Simulation summary

HSE06@PBE gives Al2 La1 O6 Y1 in P-3m1, No. 164 a calculated bandgap of 5.0 eV. HSE06@PBE predicts that Cd5 Hg1 Se8 Zn2 in P3m1, No. 156 (uniaxial strain ∥ [0001]: +2%) has a calculated bandgap of 0.8 eV. PBE0 predicts that Cu1 Ga1 O8 W2 in C2/c, No. 15 ((100) biaxial strain, ε = +2%) has a calculated bandgap of 2.5 eV. DFT-HSE06 predicts that Al4 Ga4 N5 P3 in Pm, No. 6 (uniaxial strain ∥ [001]: -1.5%) (remark: doubtful: the step to a band edge, which was taken from another method's bands, may not hold here) has a calculated bandgap of 0.0 eV.